{"compound": "Ca2PdIn6", "space_group": "P-3m1, trigonal", "method": "r²SCAN", "partial DOS of Ca 3d states at E_F per eV and Ca atom": 0.41, "partial DOS of Pd 4d states at E_F per eV and Pd atom": 0.24, "partial DOS of In 5s states at E_F per eV and In atom": 0.082, "partial DOS of In 5p states at E_F per eV and In atom": 0.36}
{"compound": "C7H2BrF4NO", "space_group": "P-1", "method": "r²SCAN+rVV10", "electron density-of-states effective mass [m0]": 7.4, "effective density of states at the conduction band edge at 300 K [cm^-3]": 5e+20, "energy offset of the second conduction band from the first [eV]": 0.00, "hole effective mass [m0]": 5.4, "valence band DOS mass [m0]": 8.4, "effective density of states in the valence band at 300 K [cm^-3]": 6.1e+20}
{"compound": "CsPbCrF6", "space_group": "Imma, orthorhombic", "method": "r²SCAN+U", "volume per atom [Å³ per atom]": 17.9}
{"compound": "Na2UF6", "space_group": "Immm, orthorhombic", "method": "r²SCAN+U", "average QTAIM charge of Na [e]": 0.92, "average QTAIM charge of U [e]": 2.87, "average QTAIM charge of F [e]": -0.78}
{"compound": "Ra3Y2Cu2PtO10", "space_group": "C2/m, monoclinic", "method": "r²SCAN shifted to the HSE06 gap", "n_∞": 2.07, "high-frequency relative permittivity": 4.28, "n(589 nm)": 2.12, "optical birefringence (λ → ∞)": 0.117, "589 nm birefringence": 0.147, "Abbe number V_d": 26}
{"compound": "Sr14Nb6O29", "space_group": "P1, triclinic", "method": "r²SCAN", "Nb 4d orbital occupancy per atom": 2.6, "band center ε_4d − E_VBM of occupied Nb states [eV]": -3.34, "O 2p orbital occupancy per atom": 5.1, "band center ε_2p − E_VBM of occupied O states [eV]": -1.84}
{"compound": "K6ZnO4", "space_group": "P63mc, hexagonal", "method": "r²SCAN", "formation energy relative to the convex hull [meV per atom]": 0.0, "cohesive energy [eV/atom]": 2.97, "crystallographic density D_x [g cm⁻³]": 3.01}
{"compound": "LiLa2CrO6", "space_group": "P-1, triclinic", "method": "r²SCAN+U", "ΔE_f [eV/atom]": -2.98}
{"compound": "Cr2N", "space_group": "P2/c, monoclinic", "method": "r²SCAN", "bulk modulus B [GPa]": 151, "lab value": "Cr2N (P-31m): bulk modulus = 275 GPa"}
{"compound": "Ta2Cr3Si", "space_group": "R-3m, rhombohedral", "method": "r²SCAN", "electric field gradient V_zz at Ta [×10²¹ V/m²]": -8.54, "EFG asymmetry (Ta)": 0.00, "absolute value of the nuclear quadrupole coupling constant of tantalum [MHz]": 654, "highest zero-field quadrupole resonance frequency of the Ta nuclei [MHz]": 140, "electric field gradient V_zz at Cr [×10²¹ V/m²]": 5.31, "EFG asymmetry (Cr)": 0.86}
{"compound": "NiPdTe3", "space_group": "Pm", "method": "r²SCAN", "Te 5p orbital occupancy per atom": 4.2, "Te 5p-band center vs. E_F (occupied states) [eV]": -3.49}
{"compound": "Au2PoS", "space_group": "Cm, monoclinic", "method": "r²SCAN+rVV10", "ΔE_f [eV/atom]": -0.01}
{"compound": "NbIrAl", "space_group": "P-62m", "method": "r²SCAN", "average QTAIM charge of Nb [e]": 1.11, "average QTAIM charge of Ir [e]": -2.78, "average QTAIM charge of Al [e]": 1.67}
{"compound": "Ba2CaPt2", "space_group": "Immm, orthorhombic", "method": "r²SCAN", "volume per atom [Å³ per atom]": 31.0}
{"compound": "Ba8RhPt2In", "space_group": "P2/m, monoclinic", "method": "r²SCAN", "volume per atom [Å³ per atom]": 46.5}
{"compound": "EuFe2Si2", "space_group": "I4/mmm", "method": "r²SCAN", "N(E_F) [per eV per atom]": 0.67}